First-principles data

Q: What does B3LYP-D4/C-PCM with 12 explicit outer waters give for the uncharged aqueous species [Ta(C5HF6O2)(OH)4] (octahedral, singlet, ligand bound by 2 carbonyl O; ligand, in any protonation state: hexafluoroacetylacetonate)?
A: The mean bond length from Ta to the ligand's carbonyl O is 2.216 Å, the mean bond length from Ta to hydroxide is 1.922 Å, the number of hydrogen bonds donated to the outer waters is 4 and the number of hydrogen bonds accepted from the outer waters is 3.